Simulation summary

Q: What does r2SCAN, from the optical spectrum give for Ir2Mo [Pnma]?
A: The free-carrier plasma frequency ω_p is 3.91 eV.

Q: What does Monte Carlo on r2SCAN's valleys give for RhSbAs [P2_1/c] (bands: r2scan, direction: fastest, kelvin: 300, field: 100, length: 50)?
A: The maximum of the electron velocity–field curve is 0.70 10⁷ cm/s, the applied field needed to bring electrons to 90% of their highest drift velocity is 21 kV/cm, the electron drift velocity reduction from E_peak to 2E_peak is 12 %, the electron drift velocity at 100 kV/cm is 0.58 10⁷ cm/s, the mean electron energy ⟨E⟩ (F = 100 kV/cm) is 0.228 eV and the average electron transit velocity for the first 50 nm traveled in a 100 kV/cm field is 0.83 10⁷ cm/s.

Task: estimate the r2SCAN, with independent particles result for CoFe6 [R-3m].
Answer: imaginary refractive index k of the film at 193 nm 1.62, index of refraction of the film at 193 nm 0.82 and film thickness required to reach an optical density of 3 at 193 nm 71 nm

Task: estimate the DFT (r2SCAN) result for Ga2Co4FeV [I4_1/amd].
Answer: elastic shear modulus 108 GPa and E 276 GPa

Task: estimate the DFT (r2SCAN) result for Ba3IrC3N3 [P6_3/m].
Answer: κ_lat along the a axis at 300 K from the phonon Boltzmann equation in r2SCAN 1.54 W/(m·K), b-axis lattice thermal conductivity at 300 K from the Boltzmann transport equation with r2SCAN 1.54 W/(m·K), c-axis κ_lat at 300 K from first-principles Boltzmann transport (r²SCAN) 2.86 W/(m·K), phonon mean-free-path at a normalised accumulated thermal conductivity of 0.5 at 300 K (Peierls–Boltzmann equation, r²SCAN) 35.2 nm, mean κ_lat at 300 K with no phonon–isotope scattering (r2SCAN phonon BTE) 1.99 W/(m·K) and Γ_4ph/Γ_total of heat-carrying phonons at 300 K (r2SCAN, BTE) 21.1 %

Q: What does Boltzmann equation in r2SCAN+rVV10 give for AlAsO3 [R-3]?
A: The fractional contribution of intermode tunnelling to κ_ph at T = 300 K from the phonon Boltzmann equation in r2SCAN is 0.94 %, the mean fractional phonon linewidth ⟨Γ/ω⟩ at T = 300 K from vdW-corrected r²SCAN is 0.9 % and the r2SCAN BTE lattice thermal conductivity at 300 K, averaged over x, y and z is 38.30 W/(m·K).

Task: estimate the r2SCAN+rVV10 result for C40 Sn2Hf.
Answer: width of the spectral range with hyperbolic behavior 0.00 eV, CIELAB chroma C*_ab 2, lightness L* 79, colour coordinate a* 2, b* -1 and smallest principal value of ħω_p 4.42 eV

Task: estimate the r2SCAN, for the best-conducting or the mean polarisation result for La2Pd4GaGe3 [P-4m2] (remark: above a zero of ε1 at 3.01 eV that is too damped to count).
Answer: lowest plasmon energy for the most conductive or the average polarisation 13.01 eV

Task: estimate the time-dependent r2SCAN result for AlMg6Li12 [R-3].
Answer: main peak position of the TDDFT energy-loss function 9.4 eV

Q: What does HSE06+D3 give for InSiTe3 [R-3]?
A: The calculated energy gap is 1.2 eV.

Task: estimate the DFT (r2SCAN) result for monoclinic Cu2GeS3 [Cc].
Answer: elastic shear modulus 37 GPa and E 96 GPa

Task: estimate the DD-RSH-CAM with spin-orbit coupling result for Ba2S3 [I4_1md].
Answer: calculated excess of the smallest direct bandgap over the fundamental bandgap at the DD-RSH-CAM level 0.00 eV

Task: estimate the Boltzmann equation in r2SCAN+rVV10 result for Mg2TeSe [R3m].
Answer: fractional contribution of intermode tunnelling to κ_ph at T = 300 K from the phonon Boltzmann equation in r2SCAN 1.00 %, ratio of maximum to minimum directional lattice thermal conductivity at 300 K from the Boltzmann transport equation with the r2SCAN functional 1.26, r2SCAN BTE phonon thermal conductivity κ_ph in the direction of poorest heat conduction at 300 K 10.39 W/(m·K), mean phonon Γ/ω at 300 K (r2SCAN BTE) 0.80 % and r2SCAN BTE lattice thermal conductivity at 300 K, averaged over x, y and z 12.20 W/(m·K)

Task: estimate the DFT (r2SCAN) result for SrNbO3 [Pnma].
Answer: phonon-limited resistivity at 300 K along the most conductive direction (r2SCAN, with any spin-orbit correction) 10.78 μΩ·cm

Q: What does DFT (r2SCAN) give for Zr4CuP [P4/mcc]?
A: The ΔE_f is -0.6 eV atom⁻¹.

Q: What does r2SCANh give for ZnCu2SiTeSe3 [P1]?
A: The calculated energy gap is 1.7 eV.

Q: What does hybrid DFT (HSE06) give for Y2Sr2O5 [Cmce]?
A: The calculated smallest valence-to-conduction band separation at the same k-point is 5.15 eV, the calculated electronic band gap E_g with SOC included is 5.12 eV, the ρ_calc is 5.68 g/cm^3 and the energy above the lowest-energy combination of other phases is 104 meV per atom.

Task: estimate the linear response in r2SCAN result for AgNi2Si4 [R-3m].
Answer: electron-phonon coupling constant λ 0.29

Q: What does DFT (r2SCAN) give for the (-122) surface of Lu2ZrO5 [P-1]?
A: The γ_surf is 1.1 J/m².

Task: estimate the DFT (r2SCAN) result for Bi2Ba4O [I4mm].
Answer: elastic shear modulus 20 GPa and E 49 GPa

Task: estimate the r2SCAN+rVV10 result for In2CdGeAs4 [I-42m].
Answer: bulk modulus B 62 GPa

Q: What does r2SCAN+rVV10, with independent particles give for Sb4Se3 [R-3m]?
A: The imaginary refractive index k of the film at 248 nm is 2.49 and the index of refraction of the film at 248 nm is 0.94.

Task: estimate the r2SCAN+U+rVV10 result for CaCu2O2 [I41/amd].
Answer: magnetic moment per atom 0.0 μ_B/atom

Task: estimate the r2SCAN with independent particles and HSE06's gap, at long wavelengths result for olivine-type sodium lutetium germanate (gap: HSE06, wavelength: 589, thickness: 500).
Answer: static refractive index in the independent-particle approximation 1.733 and IPA birefringence Δn(0) in the static limit 0.025